Computed values

At the r2SCAN molecular dynamics level, the recoil ejection of N from the surface of pristine VN(100) (PKA: N with 5 N–V bonds to the surface, depth from topmost atom: 0.09 Å, E_PKA = 8.088 eV, direction: outward normal, cell: 0.67 nm², temperature: 0 K, one trajectory) shows a maximum restoring force on the N atom of 4.60 eV/Å, an outward z-displacement of N at max. force of 1.25 Å, a θ_exit (from the surface normal, as the N comes clear) of 9 °, a lateral kinetic energy of the N atom as it clears the surface of 0.01 eV, a slab KE as N clears the surface of 0.38 eV and a maximum atomic displacement in the slab as the N atom clears the surface of 0.16 Å.